When the complex formed by a Ge dopant on a Si site and a N vacancy in beta-Si3N4 (space group P63/m, hexagonal) (defect charge -1, N site with CN = 3, host d(N–Si) = 1.73–1.74 Å) is calculated with r2SCAN (remark: such values missed their lab check), the initial-state shift in N 1s core-electron binding energy (ΔCEBE) from its perfect-crystal value, for a single atom 3.1 Å from the defect center is -0.35 eV, the initial-state shift in N 1s core-electron binding energy (ΔCEBE) from its perfect-crystal value, for a single atom 3.5 Å from the defect center is -0.70 eV and the initial-state shift in N 1s core-electron binding energy (ΔCEBE) from its perfect-crystal value, for a single atom 3.8 Å from the defect center is -0.88 eV. We ran r2SCAN on interstitial H in wurtzite AlN (space group P63mc) (charge +1) (remark: such values missed their lab check) and found that its initial-state shift in N 1s core-electron binding energy (ΔCEBE) from its perfect-crystal value, for a single atom 1.0 Å from the defect center is 1.29 eV, its initial-state shift in N 1s core-electron binding energy (ΔCEBE) from its perfect-crystal value, for a single atom 2.5 Å from the defect center is 0.65 eV, its mean initial-state N 1s binding energy shift of 2 atoms at 2.6 Å from the defect centre, relative to the pristine crystal is 0.65 eV, its mean initial-state N 1s binding energy shift of 6 atoms at 3.2 Å from the defect centre, relative to the pristine crystal is 0.43 eV and its initial-state shift in N 1s core-electron binding energy (ΔCEBE) from its perfect-crystal value, for a single atom 4.1 Å from the defect center is 1.41 eV.